{"compound": "benzaldehyde adsorbed on Si(100)-(2×1), with one OH and one H on each dimer, and every OH on the same side of the row", "system": "coverage 0.85 per nm², reacted: its O on 1 Si, 1 of its C on 1 Si, inserted into a surface bond, and in the surface 1 Si-Si bond opened", "method": "rev-vdW-DF2//r2SCAN+rVV10", "remark": "not checked against measurements; other products may be lower", "adsorption energy of the reacted state relative to the gas-phase molecule (negative if exothermic) [eV]": -1.59}
{"compound": "adsorbed C2H4 on the Si0.5Ge0.5(100)-2×1 surface with singly Cl-terminated dimers (one Cl per dimer atom)", "system": "coverage 0.82 per nm², reacted: 1 of its C on 1 Ge, 1 of its C on 1 Si, inserted into a surface bond, and in the surface 1 Ge-Si bond opened", "method": "HSE06-D3//r2SCAN+rVV10", "remark": "not checked against measurements; one random arrangement of the alloy; other products may be lower", "adsorption energy of the reacted state relative to the gas-phase molecule (negative if exothermic) [eV]": -0.82}